Simulation summary

| Formula | Symmetry | System | Functional | Calculated Eg [eV] |
|---|---|---|---|---|
| tetragonal C2Ga4SSe | I-4 | cell parameters taken from Al4C2SSe | PBE0 | 2.85 |